Crystal, System, Method, Remark, Jump length across the barrier [angstrom], Maximum net host-atom displacement Δr_max for the jump [angstrom], Energy barrier for that single jump from its higher-energy side at coarser settings [eV], Activation energy for that single hop out of the deeper well (coarser computational settings) [eV]
amorphous TiSi2O6, "one Xe atom, at one cell's bottleneck, in a ring of 2 Ti, 5 Si and 7 O atoms, centred 1.53 Å from the nearest atom of the undisturbed glass, closest contact Xe to Ti 2.74 Å", r2SCAN+rVV10, a learned potential made the glass; bonds of the glass change, 4.4, 1.0, 0.33, 2.75